Within optB88-vdW//rev-vdW-DF2, the elementary step SiHBr3* + * → SiHBr2* + Br* on Mo(321) (remark: the same calculation in rev-vdW-DF2 missed its lab check; it probably has a faster way to split; no saddle, as the path falls straight to the products; a reactant or product has no intact minimum; further bonds break past the saddle) is found to have an energy of the proposed path's top relative to the gas-phase reactant of -3.04 eV. Within optB88-vdW//rev-vdW-DF2, the elementary step O3* → O2* + O* on EtCp-covered Ru(0001) (1.3 EtCp nm⁻²) (slab cell with a surface area of 1.59 nm²) (remark: the same calculation in rev-vdW-DF2 missed its lab check on clean surfaces' barriers; no saddle, as the path falls straight to the products; a reactant or product has no intact minimum; further bonds break past the saddle) is found to have an energy of the proposed path's top relative to the gas-phase reactant of -3.74 eV.